[rev-vdW-DF2] substitutional Hf at the Si site 0.3 Å below the Ni/Si-terminated NiSi(111) surface, c > a > b cell setting (remark: this method missed its lab check on pure metals): substitution energy (Hf taken from solid Hf, Si returned to solid Si) = -0.21 eV, segregation energy (from the like site 4.9 Å deep, negative if this site is favored) = -0.73 eV
[HSE06 on r2SCAN geometries] In-Zn-O in the amorphous phase (In:Zn at. ratio 1:5), In atom (neighbours O at 2.07, 2.07, 2.15 and 2.19 Å; H at 2.00 Å; nearest metal Zn at 3.03 Å; 2.0 Å from the defect) at an O vacancy holding one H (charge 0; as H on metal; the missing O was bonded to 2 In and 1 Zn; nearest metals In at 2.3 Å, Zn at 2.5 Å, Zn at 2.6 Å, In at 2.7 Å and In at 2.8 Å) (remark: a learned potential made the glass; the structure isn't a minimum in HSE06; this form is never the stable one in HSE06): net s spin on the atom (in its PAW sphere) = 0.002 electrons, net p spin on the atom (in its PAW sphere) = 0.004 electrons, net d spin on the atom (in its PAW sphere) = 0.002 electrons
[a collision-limit estimate on CCSD(T)//PBE0-D3(BJ)] the gas-phase reaction Sn(tBu)Cl3 → SnCl3 + tBu (remark: not checked against measurements): log10 of an upper bound on the high-pressure rate constant in s⁻¹ (200 °C) = -9.3, log10 of an upper bound on the high-pressure rate constant in s⁻¹ (300 °C) = -4.1, log10 of an upper bound on the high-pressure rate constant in s⁻¹ (400 °C) = -0.4
[DFT (LDA)] sphalerite-structure Al0.83Sc0.17N:Ga (16.7 at.% of cations), cell and ions relaxed to zero stress, single Al32Sc8Ga8N48 SQS cell (remark: not checked against measurements): energy relative to the wurtzite phase = 62.0 meV per formula unit
[HSE06 on r2SCAN+rVV10 geometries] wurtzite GaN with Sc on 33.3% of the cation sites, (0001) film at -1% biaxial strain, one quasi-random Ga32Sc16N48 cell, uniform polarization reversal through the layered hexagonal structure (remark: not checked against measurements): switching barrier = 387.6 meV per formula unit
[HISS] O vacancy with extra H and F, near the a-HfO2/a-In3GaZn2O8 interface, in the amorphous In3GaZn2O8, 0.5 Å away from interface 1 (remark: one site in one model; a lower structure may be missing; not checked against measurements): binding energy (positive if bound) relative to a free H atom and a free F atom (charge +2 before and after) = 8.74 eV, binding energy (positive if bound) relative to a free H atom and a free F atom (Fermi level at the VBM of amorphous In3GaZn2O8) = 8.74 eV, binding energy (positive if bound) relative to a free H atom and a free F atom (Fermi level at mid-gap of amorphous In3GaZn2O8) = 8.74 eV
[DFT-HSE06] tetragonal HfO4Si [I41/amd, No. 141], Ge substitutional on Hf (Ge_Hf), charge -1, spin 1/2, about C2v symmetry, nucleus: Hf with 8 O at 2.10 to 2.26 Å, 6.59 Å from the atom with the most spin, mean of 4 alike (remark: this charge is never the stable one): net spin on the atom (in its Voronoi cell) = 0.001 electrons, net d spin on the atom (in its PAW sphere) = 0.001 electrons
[DFT-r2SCAN] bixbyite In2O3 [Ia-3, No. 206], Nb substitutional on In (Nb_In), In position of site symmetry C2, defect charge +2: on-site force constant of Nb (softest direction) = 26.7 eV/Å², on-site force constant of Nb (intermediate direction) = 29.0 eV/Å², on-site force constant of Nb (stiffest direction) = 30.5 eV/Å²
[PBEsol ΔSCF on r2SCAN+rVV10 geometries] adsorbate-free Co(0001), Mo atom (in Cl2MoO; bonded to O and 2 Cl, and to 2 Co of the surface) of reacted MoOCl4 (split into Cl2MoO (on Co) and 2 × Cl (on Co)), coverage 1.19 × 10¹⁴ cm⁻² (remark: not checked against measurements; other products may be lower; about the mean of a spin-split line; less sure for a transition metal in a compound): core-level Mo 3d5/2 binding-energy shift (relative to Mo bonded to O and 4 Cl in gaseous MoOCl4, after adding the adsorbate-free surface's work function) = -5.59 eV
[r2SCAN-D4//ωB97X-D3(BJ)] gaseous Si(NHSiMe3), name: (trimethylsilylamido)silicon (remark: not checked against measurements): vertical ionization energy = 6.60 eV, adiabatic ionization energy = 6.21 eV
[DD-PBE0 on r2SCAN geometries] an extra Al atom in amorphous Na2Si2O5, mean over cells' lowest sites (remark: not checked against measurements; a learned potential made the glass; charge or spin leaves the guest in some cells; a charge between them is left out, as it didn't stay on the guest): transition level above valence band (+3/0) = 6.09 eV
[r2SCAN+rVV10] a shorted capacitor of polar (Pca21) Hf0.5Zr0.5O2 (001) between Ni(110) electrodes, 8 cation planes thick, ordered alloy, fcc Ni strained to fit the film, abrupt single-domain model, polarization counted from cubic fluorite (remark: not checked against measurements): lower principal strain of the electrode to fit the film (positive if tensile) = 0.8 %, higher principal strain of the electrode to fit the film (positive if tensile) = 2.6 %
[PBE0-D3(BJ)/SMD//B3LYP-D4 with no outer waters] the aqueous conversion of [Co(C6H5O7)(OH)(H2O)2]²⁻ (distorted octahedral, quartet, ligand bound by 1 alcohol OH and 2 carboxyl O, protonated at coordinated alcohol O) to [Co(C6H5O7)(OH)]²⁻ (tetrahedral, quartet, ligand bound by 1 alcohol OH and 2 carboxyl O, protonated at coordinated alcohol O), balanced by liquid water; ligand, in any protonation state: citrate (remark: not checked against measurements): standard Gibbs energy change at 25 °C = -1.0 kJ/mol
[rev-vdW-DF2] bare W(110) substrate, ordered monolayer of the thiol C10H5F17S (R-SH → RS* + ½ H2, R = 1H,1H,2H,2H-perfluorodecyl), 2.83 molecules/nm², 1 per cell (remark: not checked against measurements): reaction energy per molecule (from the uncoated surface and the gas, negative if favourable) = -3.07 eV, reaction energy per area (from the uncoated surface and the gas, negative if favourable) = -8.7 eV/nm², work function of the uncoated surface = 5.08 eV
[HSE06 ΔSCF on r2SCAN+rVV10 geometries] NH2/NH-terminated β-Si3N4(0001) with 6.0 NH2 nm⁻² and 6.0 NH nm⁻², N atom (in ClH7HfN3Si; bonded to H, Si and Hf) of the adsorbed product of the step Hf-N-H* + SiH2Cl2 → Hf-N-SiH2Cl* + HCl (earlier: HfCl4 binds at N-H and loses Cl as HCl, then NH3 replaces the grafted group's Cl with NH2, releasing HCl (three times)), coverage 0.67 × 10¹⁴ cm⁻² (remark: its lab check passed, but had no case like this; the product may have lower forms): core-level N 1s binding energy (from the vacuum level of the adsorbate-free surface, calibrated to one measured line) = 399.94 eV, core-level N 1s binding-energy shift (relative to the substrate's own line) = -0.50 eV
[DFT-r2SCAN] Si substituting for Co at the coincidence interface of Si-terminated CoSi2(111) with Ti(0001), a single antisite atom per 0.86 nm², 7:12 in-plane cell ratio, misoriented by 10.9°, Ti strained -2.2%/-2.2% (remark: not checked against measurements; an idealized interface, with no sites tried inside the Ti; the partner has distorted; the fracture surfaces are metastable; the host has moments that may be an artifact; the interface was relaxed in a higher electronic state; the conductor would break within itself first): free-surface segregation energy from a substitutional site in bulk CoSi2 (negative if bound) (antisite atom on the Ti fracture surface) = -2.48 eV
[DFT-r2SCAN] hexagonal Li5N3Ni3 [P-62m, No. 189] (remark: not checked against measurements): squared Drude plasma energy (along a) = 1.51 eV², squared Drude plasma energy (along c) = 75.3 eV²
[scalar-relativistic r2SCAN] F + Os system (two neutral atoms in free space), lowest electronic state found, relative to the separated-atom limit (remark: not checked against measurements; lacks spin-orbit coupling, which matters here): interaction energy (0.8 Å apart) = 169.0 eV, interaction energy (0.9 Å apart) = 98.43 eV, interaction energy (1 Å apart) = 57.52 eV, interaction energy (1.1 Å apart) = 32.57 eV, interaction energy (1.2 Å apart) = 17.17 eV, interaction energy (1.3 Å apart) = 7.860 eV
[r2SCAN+rVV10//rev-vdW-DF2] dissociation of Si(CH3)(OC(CF3)(CHC(CF3)(O)))* into SiOC(CF3)(CHC(CF3)(O))* and CH3* on the Ir(111) surface (remark: not checked against measurements): reaction energy (each species adsorbed separately) = 0.71 eV
[HSE06//r2SCAN+rVV10] silicon (111), monolayer hydrogen-terminated (one H per top Si atom), after 2.6 H per nm² are replaced by bromine, reaction H(surface) + 1/2 Br2(g) → Br(surface) + 1/2 H2(g), 1.15 nm² surface cell (remark: r2SCAN+rVV10 missed its lab check on metals): mean reaction energy (from zero up to this coverage) = -1.27 eV
[r2SCAN-D4//ωB97X-D3(BJ)] gaseous W(CO)(N2)⁺, sextet, cation of: carbonyl(dinitrogen)tungsten: electronic energy of the quartet relative to the sextet = 0.28 eV
[rev-vdW-DF2] (0001) facet of Ti5Si3, Si/Ti-terminated, with adsorbed CH3C, surface cell area 1.44 nm² (remark: at best metastable in rev-vdW-DF2; a forced packing, past saturation; the program warned about an electronic state): work function (9.7 per nm²) = 3.46 eV, mean Bader charge per adsorbate (9.7 per nm²) = -1.44 e
[PBE0-D3(BJ)] gaseous BiCl2Br: Bi-Cl distance (centre to ligand) = 2.426 Å, Bi-Br distance (centre to ligand) = 2.572 Å, intrinsic atomic orbital charge on the central Bi = 1.08 e, Bader charge on the central Bi = 1.49 e
[ωB97X-D3(BJ)] an intermediate of the gas-phase ligand exchange ScBr3 + AlH(CH3)2 → ScHBr2 + Al(CH3)2Br, singlet, with both the old and the new bonds: entropy at 298 K and 1 bar relative to the separated reactants = -164.6 J/(mol K), Sc-Al distance (additional bond between the two reactants) = 3.05 Å, Sc-Al Mayer bond order (additional bond between the two reactants) = 0.20, total Hirshfeld charge on the first reactant's atoms = 0.00 e